First-principles data

We ran BEEF-vdW on rev-vdW-DF2 geometries on an ordered monolayer of the sulfonic acid C10H5F17O3S (R-SO3H → RSO3* + ½ H2, R = 1H,1H,2H,2H-perfluorodecyl) on clean Co(0001) (3.17 × 10¹⁴ molecules/cm², 1 per cell) (remark: not checked against measurements) and found that its reaction energy per molecule (from the uncoated surface and the gas, negative if favourable) is -1.78 eV and its work function of the uncoated surface is 5.14 eV.